Computed values

1. orthorhombic In3MgNi2Rh2 (Fmmm, no. 69): r2SCAN average distance from In to its 8 nearest neighbors 2.721 Å